First-principles data

an extra Mo atom in amorphous MgSiO3, charge +1, Fermi level at mid-gap, mean over cells' lowest sites
functional: r2SCAN+rVV10 on r2SCAN geometries
remark: not checked against measurements; a learned potential made the glass; the glass settled further in some cells
dissolution energy relative to bulk Mo: 2.91 eV
solution energy relative to an isolated Mo atom: -3.08 eV

Ni_i in amorphous InGaZnO$_4$, q = +3, midgap Fermi level, mean over the most stable site in each supercell
functional: r2SCAN+rVV10 on r2SCAN geometries
remark: not checked against measurements; a learned potential made the glass
dissolution energy relative to bulk Ni: -1.31 eV
solution energy relative to an isolated Ni atom: -6.16 eV

TiB2 in P6/mmm, Ga on Ti's site
functional: RPBE on r2SCAN geometries
remark: not checked against measurements; may not be converged with the cell's size
solution energy of Ga relative to bulk Ga and bulk Ti: 5.33 eV

an extra Zr atom in amorphous Ta50Si20N30, relaxed from the largest voids, mean over sites
functional: RPBE on r2SCAN geometries
remark: not checked against measurements; a learned potential made the glass
dissolution energy relative to bulk Zr: -0.49 eV

vitreous GeS$_2$, one CH4 molecule, guest in the most stable position of one cell, its centre 3.77 Å from the nearest atom of the empty glass, nearest guest–host pair H–S at 3.24 Å
functional: r2SCAN on r2SCAN+rVV10 geometries
remark: not checked against measurements; a learned potential made the glass
solution energy (relative to the free gas, negative if bound): -0.11 eV

WN (tungsten mononitride) in No. 221, vanadium-on-W substitution, chemical-potential range limited by precipitation of the pure elements or by vacancies forming spontaneously, without other compounds as competing phases
functional: r2SCAN meta-GGA
remark: not checked against measurements
dissolution energy of V from bulk V (W-rich): -0.71 eV
dissolution energy of V from bulk V (N-rich): -1.67 eV

amorphous silicon nitride with excess silicon and 13 at.% incorporated H (SiN:H, simulated as Si$_{52}$N$_{56}$H$_{16}$), one triplet O2 molecule, guest in the most stable position of one cell, its centre 2.04 Å from the nearest atom of the empty glass, nearest guest–host pair O–H at 2.13 Å
functional: rev-vdW-DF2 on r2SCAN+rVV10 geometries
remark: not checked against measurements; the glass is a bond-switching model; the search can miss sites where the gas takes an electron or reacts
solution energy (relative to the free gas, negative if bound): 0.14 eV

PtAl2 in Fm-3m, interstitial O, most stable site, O taken from O2 gas
functional: RPBE on rescaled r2SCAN geometries
remark: not checked against measurements; the lowest interstitial has a host atom off its site, which may take a high barrier to reach; in the undisturbed crystal it would dissolve less, bind to vacancies more strongly and perhaps move faster
dissolution energy neglecting zero-point vibrations: -1.73 eV
solution energy including r2SCAN zero-point energy: -1.71 eV